Computed values

DD-PBE0 on HSE06 geometries gives the Ti_Al-C_N complex in 2H-AlN (charge -1, spin 1/2, about Cs symmetry, nucleus: Al with 4 N at 1.85 to 1.91 Å, 3.14 Å from the atom with the most spin, mean of 2 alike) an aluminum-27 nuclear quadrupole coupling eQV_zz/h of -3.79 MHz and a local spin population from Voronoi analysis of 0.010 electrons.
PBEsol on HSE06 geometries predicts that the Hf_Al-F_O complex in alpha-Al2O3 (charge -1, spin 1/2, about C1 symmetry, nucleus: Al with 5 O at 1.81 to 2.05 Å, 2.68 Å from the atom with the most spin) has an aluminum-27 nuclear quadrupole coupling eQV_zz/h of -9.82 MHz and a local spin population from Voronoi analysis of 0.123 electrons.